Simulation summary

[r2SCAN] m-HfO₂, Mo substitutional on Hf: nearest-neighbour Mo–O distance, charge state -1 = 2.03 Å, molybdenum displacement from the lattice site in the -1 charge state = 0.20 Å, nearest-neighbour Mo–O distance, charge state -4 = 2.10 Å, molybdenum displacement from the lattice site in the -4 charge state = 0.65 Å